Calculated properties

According to LAK with a full core hole on r²SCAN geometries, an O atom (neighbours Zn at 1.95 Å (which has 4 O), In at 2.22 Å (5 O), In at 2.22 Å (6 O), Zn at 2.34 Å (5 O)) in amorphous indium gallium zinc oxide with an atomic ratio of In:Ga:Zn = 2:1:1 (pristine, quenched model 4, 1 eV broadening, energies calibrated against the measured ZnO peak) (remark: not checked against measurements; a learned potential made the glass) has a peak absorption cross section at the oxygen K edge (1st peak out of 2) of 1.21 Mb and a peak absorption cross section at the oxygen K edge (2nd peak out of 2) of 0.80 Mb.
At the LAK on r²SCAN geometries level, a Zn atom (neighbours O at 1.92, 1.97 and 1.99 Å; H at 1.79 Å; nearest metal Zn at 2.88 Å; 1.79 Å from the defect) at an O vacancy holding one H (charge +1; as H on metal; the missing O was bonded to 1 In and 2 Zn; nearest metals Zn at 1.9 Å, In at 2.1 Å, Zn at 2.4 Å, Zn at 3.0 Å and Zn at 3.0 Å) in amorphous indium gallium zinc oxide with an atomic ratio of In:Ga:Zn = 1:3:6 (remark: such values missed their lab check; a learned potential made the glass) shows a ⁶⁷Zn quadrupole coupling constant (C_Q) of 21.5 MHz and an EFG asymmetry parameter η of 0.74.
According to transition-state theory on rev-vdW-DF2//r²SCAN+rVV10, the reaction RuO4 → RuO3* + O* at a full inhibitor layer of butanethiol (bound by BuSH → C4H9S* + ½ H2; 5.6 per nm²), less one molecule per cell, on TiN(100) (clean surface) (1.78 nm² supercell, gas pressure 10 Pa) (remark: not checked against measurements; from a constrained structure, not a true saddle; its electronic state is in doubt; the inhibitors move aside, over an unknown barrier; the reference layer relaxed to a lower form; the top may be a constrained point on the way into the layer; with estimated vibrations) has a log k_b (base 10, backward reaction, s⁻¹) at 250 °C of -25.4 and a lg of the reactive collision probability at the surface at 250 °C of -3.5.
At the hybrid DFT (HSE06) level, the V_{N}–H_{i} complex in beta-Si3N4 (charge -3, spin 1/2, on the N site with 3 Si at a mean 1.74 Å, about Cs symmetry, nucleus: Si with 3 N at 1.83 Å and 1 Si at 2.38 Å, 2.38 Å from the atom with the most spin, mean of 2 alike) (remark: the isotropic part lacks core polarization) shows a Si-29 contact hyperfine constant of -74.4 MHz and a silicon-29 dipolar hyperfine coupling constant (A∥ − A_iso)/2 of -19.7 MHz.
At the PBEsol + Landauer transport level, the (30-35) boundary between twin-related grains of WC-type MoP (remark: the same calculation in r2SCAN missed its lab check on pure metals' clean boundaries) shows a resistance–area product (RA) of 1.73 fΩ m², a ⟨R⟩, average electron reflection probability of 55.9 % and a Landauer–Büttiker conductance per unit area of 0.3232 ×10¹⁵ S/m².
At the B2GP-PLYP-D3(BJ)//ωB97X-D3(BJ) level, the electron-induced loss of a singly charged fluorine cation from gas-phase SiFCl2 leaving neutral SiCl2 and 2 free electrons (remark: not checked against measurements) shows a thermochemical threshold at 0 K of 22.01 eV.
At the G₀W₀@r²SCAN + r²SCAN relaxation energies level, interstitial Mo in Ta3N5 in Cmcm (remark: a lower state may be missing; less sure for a partly filled d or f shell; not converged with the cell's size; not checked against measurements) shows a charge-state transition level (2+/0) referenced to the VBM of 1.75 eV.
According to LAK ΔSCF on r²SCAN geometries, the metal atom (of those within 4 Å) whose 1s level changes most at interstitial H (charge +1) in In-Ga-O in the amorphous phase (In:Ga at. ratio 1:5) (remark: not checked against measurements; a learned potential made the glass; some sites include a lasting rearrangement of the glass) has a 1σ spread of the Ga 2p core-level binding-energy shift over 7 sites where that atom is Ga of 0.30 eV.